Computed values

Within r²SCAN, ZnAu2F8 [P4/mcc] is found to have an average electron effective mass of 1.40 m_0. Sr2HgIrO6 [R-3] was studied in r²SCAN, where its splitting between the top valence band and the next same-spin band equals 0.09 eV. Within r²SCAN, CaSn(PO₄)₂ [C2/c, No. 15] is found to have a cell volume per atom of 12.6 Å³/atom. Within r²SCAN, the 193Ir Mössbauer spectrum of Co₆Ni₅Ir [Cmmm, No. 65] is found to have an Ir isomer shift relative to Ir metal of 0.95 mm/s.